First-principles data

1. Mn3TaZr2 (P4/mmm): optPBE-vdW mean atomic volume 15.6 Å³ per atom